Simulation summary

compound  symmetry  case  theory  result
ordered ZnZr0.5Ti0.5SnO5  Cm, monoclinic  -  G0W0+BSE  exciton binding energy (lowest direct state) 1.103 eV; spectral position of the lowest-energy bright exciton 3.986 eV; n at 589 nm including e–h interaction 2.015
Ag1 Al1 Zr1  P6_3/mmc, hexagonal  aluminum-site zinc, on 1 of 12 sublattice sites  r2SCAN  density of electronic states g(E) within roughly 0.4 eV on either side of the Fermi level 0.682 states/eV per atom